## orthorhombic Al₁₂MoW₂Ti in Pmm2, V_W⁰ (site 2 of 2), 32-atom supercell, referenced to the pure elements
r2SCAN+SOC results
remark: doubtful: it includes the strain energy of another functional's geometry
energy of formation: 0.73 eV

## trigonal Al₃NiPt₂Hf₃ in P31m, V_Pt⁰, 27-atom supercell, referenced to the pure elements
DFT-HSE06 results
remark: doubtful: it includes the strain energy of another functional's geometry
energy of formation: 3.86 eV